Computed values

Q: What does PBE give for ZrCdCSe in P3m1 (uniaxial strain ε = +2% along [0001])?
A: The lattice constant a is 4.014 Å, the lattice constant c is 6.722 Å, the density is 5.215 g/cm³, the mean distance to the nearest neighbour is 2.231 Å, the shortest distance from Cd to its first shell of neighbours is 2.342 Å and the longest distance from Cd to its first shell of neighbours is 2.342 Å.

Q: What does GFN1-xTB (tight binding) give for Sn₄Ge₃C in P4̄3m (at p = 1.5 GPa)?
A: The volume is 23.6 Å³/atom.